Simulation summary

| compound | space group | theory | remark | energy relative to the composition-weighted average of HfRhGe and HfRhSi in their P6̄2m forms [meV atom⁻¹] |
|---|---|---|---|---|
| Hf₃Rh₃SiGe₂ | P6̄ | DFT (PBEsol) | doubtful: it includes the strain energy of another functional's geometry | 1.375 |